With SCAN+rVV10, we obtain for the strontium magnesium sulfide SrMg5S6 (C2/m) an electron effective mass m* of 0.47 m_e.
Calculations on InAl3P2Sb2 (Cm) with DFT-PBEsol (remark: doubtful: the gap is so narrow that the bands may be inverted) yield an electron effective mass m* of 0.10 m_e.
With DFT (LDA), we obtain for BaSbO3 (C2/m) (remark: doubtful) an electron effective mass m* of 0.26 m_e.
Calculations on K4CuAgSbBi (Cm) with mBJ yield an electron effective mass m* of 0.44 m_e.
Calculations on Cd2Hg2SiGeSe8 (C2) with WC yield an electron effective mass m* of 0.08 m_e.
With WC, we obtain for Be3HgTe2S2 (Cmm2) an electron effective mass m* of 0.16 m_e.
With DFT-PBEsol, we obtain for Zn3CdSSe2Te (Pm) an electron effective mass m* of 0.09 m_e.
Calculations on a two-dimensional crystal of magnesium aluminum selenide MgAl2Se4 (R-3m) (2 layers) with HSE03+SOC yield an electron effective mass m* of 0.17 m_e.